At the rMS-RPBEl level, barium magnesium gold silicide (BaMg2AuSi) (I4mm, tetragonal) shows a DOS near E_F (about ±0.4 eV) of 0.407 states/eV per atom.
According to SevenNet-l3i5 (machine-learned potential), the neutral Vac_S defect (next to 1 Hf and 2 Sn) in a sheet of Sn2HfS3Se3 (27-atom cell, from the pure elements) has an E_f of 1.04 eV.
According to HSE06, La6NSe3S2(010) surface (C2/m, monoclinic) (18.4 Å film) (remark: doubtful: it includes the strain energy of another functional's geometry) has a γ_surf of 0.88 J/m2.
At the r2SCAN level, the neutral Ag_Ca defect in intermetallic CaAgAl6 (P4/mmm, tetragonal) (32-atom cell, from the pure elements) shows an E_f of 2.90 eV.
At the r²SCAN+SOC level, intermetallic Ca3Mg4La(110) surface (P4/mmm, tetragonal) (11.1 Å film) shows a WF of 3.07 eV.
At the PBEsol level, tantalum niobium chromium boride (TaNbCr2B4) (Cm, monoclinic) shows a DOS near E_F (about ±0.4 eV) of 0.538 states/eV per atom and a ΔE_mix vs. Amm2 NbCrB2 and Amm2 TaCrB2 of -0.561 meV/atom.
At the r2SCAN level, the Ni_Pt defect (site 3 of 5) in intermetallic Pt7Cu5 (C2, monoclinic) (1 in 21) shows a cell length a of 8.893 Å, a b of 8.117 Å, a cell length c of 4.642 Å, a doped-site bond distance d_avg, averaged over the 12 nearest neighbours of 2.684 Å and a relative variation of the volume per atom of -0.911 %.
According to PBEsol, Mo substituting for Hf in HfRhNiZn (I-4m2) (1 in 8) has a DOS near E_F (about ±0.4 eV) of 0.435 states/eV per atom.
According to mTASK, the Cd_Zr defect in polar orthorhombic zirconium(IV) oxide (25% Cd) has a M_tot per cell of 2.001 μB and a largest atomic spin magnetic moment of 0.562 μB.
According to MACE-MPA-0 (machine-learned potential), the neutral Vac_O defect (site 1 of 2) in sodium scandium lead oxide (NaScPb2O6) (R3, rhombohedral) (30-atom cell, from the pure elements) has an E_f of 1.60 eV.
According to r2SCAN, intermetallic FePt2Ni(100) surface (I-4m2, tetragonal) (9.3 Å film) has a net magnetization of 1.24 μB/atom.
According to rigid-ion Morse (force field), BaSrTiSnO6 (F-43m) has a modulus of rigidity (Hill average) of 90.58 GPa, a Young's modulus (Voigt–Reuss–Hill average) of 228.6 GPa, a largest normal-mode wavenumber at the simulation cell's Brillouin-zone center of 832.6 1/cm, a Hill-averaged Poisson ratio of 0.262, a polycrystalline longitudinal sound velocity of 6.734 km/s and a speed of sound (shear waves, polycrystal) of 3.825 km/s.
According to HISS, AlIn3N3P (P3m1, trigonal) has a DOS near E_F (about ±0.4 eV) of 0.043 states/eV per atom.
According to HSE06+D3(BJ), a two-dimensional structure of niobium(IV) fluoride (I4/mmm, tetragonal) (1 layer) (remark: doubtful: it includes the strain energy of another functional's geometry) has a formation energy of -2.87 eV per atom.
At the vdW-DF2 level, calcium scandium platinum phosphide (Ca2ScPt7P3) (I-4m2, tetragonal) shows a DOS near E_F (about ±0.4 eV) of 0.326 states/eV per atom.
At the PBEsol level, calcium lanthanum copper oxide (CaLa2Cu2O6) (I4/mmm, tetragonal) shows a theoretical band gap of 0.00 eV.